Computed values

[HSE06] La2PdPt, film, in (11-20) orientation,, about 8 Å thick ({110} on the underlying cubic axes) (remark: doubtful: this k-mesh is coarse for a metal): workfunction = 3.2 eV
[PBEsol] (110) cubic RuTi3 surface (Fm-3m), 8.8 Å film: workfunction = 4.3 eV